Computed values

a-Si₃N₄ with 4.3 NH₂/nm² and 4.3 NH/nm², etch step (*N)2(*NH)Si(OH) + H2O(g) → (*N)(*NH)Si(OH)2 + *NH (H2O breaking the Si-N back bond (to *N), with a neighbouring group of the surface as the proton's relay), site: Si, initial bonds: O 1.64 Å, N 1.71 Å, N 1.79 Å, N 1.86 Å, bond broken: 1.86 Å, cell area: 1.16 nm² by r2SCAN+rVV10 (remark: its edge-sharing tetrahedra may be unusually reactive; one patch of a glass that a learned potential made; one site of one small amorphous model; the surface is metastable, as it has a lower form) => zero-point correction to the reaction energy (from the separated reactants to the product) 0.13 eV